{"formula": "SiBr3 adsorbed on Mo/Si-terminated tetragonal MoSi2(110)", "xc": "rev-vdW-DF2", "net charge of the adsorbed species by Bader analysis [e]": -0.60, "ΔΦ upon adsorption (1 adsorbate per 1.25 nm²) [eV]": 0.47, "ω_max of the adsorbate (harmonic) [cm⁻¹]": 425}
{"formula": "HCOOH on the (111) surface of iridium precovered with 7.8 chlorine atoms per nm²", "case": "1.03 nm² cell", "xc": "rev-vdW-DF2", "remark": "the search may have missed a lower arrangement of the layer", "net charge of the adsorbed species by Bader analysis [e]": -0.02, "adsorption-induced work function change [eV]": 0.11, "ω_max of the adsorbate (harmonic) [cm⁻¹]": 3377}
{"formula": "H adatom on Al/Rh-terminated RhAl(110) at an initial Cl coverage of 3.0 nm⁻²", "case": "1.01 nm² cell", "xc": "rev-vdW-DF2", "net charge of the adsorbed species by Bader analysis [e]": -0.36, "adsorption-induced work function change [eV]": 0.03, "ω_max of the adsorbate (harmonic) [cm⁻¹]": 1089}
{"formula": "Al(CH3)2 adsorbed on Al/Ni-terminated NiAl(110) precovered with 7.5 CH3 per nm²", "case": "0.94 nm² cell", "xc": "rev-vdW-DF2", "remark": "the layer rearranges into a higher form than its reference, and a lower one may exist; an adsorbed state may be short-lived; the layer has a lower arrangement that the search missed", "net charge of the adsorbed species by Bader analysis [e]": 0.57, "adsorption-induced work function change [eV]": 0.27, "ω_max of the adsorbate (harmonic) [cm⁻¹]": 3090}
{"formula": "SiCl₄ adsorbed on the CH₃O-precovered Si-terminated NbSi₂(101̄2) surface (3.9 CH₃O/nm²)", "case": "1.53 nm² cell", "xc": "rev-vdW-DF2", "net charge of the adsorbed species by Bader analysis [e]": -0.05, "adsorption-induced work function change [eV]": 0.12, "ω_max of the adsorbate (harmonic) [cm⁻¹]": 585}
{"formula": "PH3 adsorbed on fluorinated bixbyite Y2O3(111), with 9.3 F per nm²", "case": "coverage 0.52 per nm², intact", "xc": "r2SCAN+rVV10", "remark": "one of several forms of this termination", "net charge of the adsorbed species by Bader partitioning [e]": 0.07, "shift in the local vacuum level above the surface upon adsorption [eV]": -0.32}
{"formula": "SiH₃ adsorbed on the mixed nickel/silicon-terminated (111) face of NiSi already covered with 2.6 PF₃ species per square nanometer", "case": "1.16 nm² cell", "xc": "rev-vdW-DF2", "net charge of the adsorbed species by Bader analysis [e]": 0.09, "adsorption-induced work function change [eV]": -0.04, "ω_max of the adsorbate (harmonic) [cm⁻¹]": 2167}
{"formula": "Co/Si-terminated CoSi₂(110) with adsorbed cyclo-C(CH₂CH₃)(SiH)CHCHCHCH", "xc": "rev-vdW-DF2", "net charge of the adsorbed species by Bader analysis [e]": -0.86, "ΔΦ upon adsorption (1 adsorbate per 1.21 nm²) [eV]": -0.61, "ω_max of the adsorbate (harmonic) [cm⁻¹]": 3086}
{"formula": "NH₂/amorphous HfO₂ adsorption system with a bare substrate", "case": "coverage 0.84 per nm², intact", "xc": "r2SCAN+rVV10", "remark": "one small patch, and a learned potential made the glass", "net charge of the adsorbed species by Bader partitioning [e]": -0.09, "shift in the local vacuum level above the surface upon adsorption [eV]": -0.46, "size of the Hirshfeld-partitioned spin moment on the adsorbed species [μB]": 0.71}
{"formula": "BCl3 adsorbed on AlN(10-10), with one F on each top Al and one H on each top N", "case": "coverage 1.08 per nm², intact", "xc": "r2SCAN+rVV10", "remark": "at best metastable, as a reacted form is lower in r2SCAN+rVV10", "net charge of the adsorbed species by Bader partitioning [e]": 0.03, "shift in the local vacuum level above the surface upon adsorption [eV]": -0.24}
{"formula": "EtOH adsorbed on bare WC(0001), ending in W", "case": "coverage 1.14 per nm², intact", "xc": "r2SCAN+rVV10", "net charge of the adsorbed species by Bader partitioning [e]": -0.01, "work function change upon adsorption [eV]": -1.14}
{"formula": "CHCHC adsorbed on Al-terminated D023-ZrAl3(110)", "xc": "rev-vdW-DF2", "net charge of the adsorbed species by Bader analysis [e]": -2.88, "ΔΦ upon adsorption (1 adsorbate per 1.47 nm²) [eV]": -0.21, "ω_max of the adsorbate (harmonic) [cm⁻¹]": 3000}